Simulation summary

Compound  Space group  Functional  Result
tetragonal Pd6AlSb  P4/mmm, tetragonal  r²SCAN  volume 15.3 Å³ per atom
monoclinic Cs2CeCu2Se4  C2/m, monoclinic  r²SCAN+rVV10  band centre from the valence band top (filled shells, Cu 3d) -1.97 eV; electrons per atom (filled shells, Se 4p) 4.8; band centre from the valence band top (filled shells, Se 4p) -2.77 eV
monoclinic Sc(NO3)3  P2_1/c, monoclinic  r²SCAN+rVV10  gap slope with pressure -1.0 meV/GPa; calculated gap slope with log volume 0.03 eV; calculated least direct gap slope with log volume -0.08 eV; hydrostatic bulk modulus 28.2 GPa
K2CuUCl8  P2/m  r²SCAN+U  mean Bader charge (K) 0.88 e; mean Bader charge (Cu) 0.70 e; mean Bader charge (U) 2.53 e; mean Bader charge (Cl) -0.62 e
trigonal Ni3Cr10O18  P-3, trigonal  r²SCAN+U  mean Bader charge (Ni) 1.30 e; mean Bader charge (Cr) 1.86 e; mean Bader charge (O) -1.25 e
rhombohedral NaZrS2  R-3m, rhombohedral  r²SCAN  shear modulus 41.5 GPa; Young's modulus 103 GPa; Poisson ratio 0.24; density 3.74 g/cm³; hydrostatic bulk modulus 64.3 GPa; universal anisotropy index 0.65
Ti3CNS  P-3m1  r²SCAN  mean Bader basin volume (Ti) 8.4 Å³; mean Bader basin volume (C) 12.9 Å³; mean Bader basin volume (N) 12.0 Å³; mean Bader basin volume (S) 18.5 Å³
trigonal NaVIO6  P312, trigonal  r²SCAN  energy of formation -1.40 eV per atom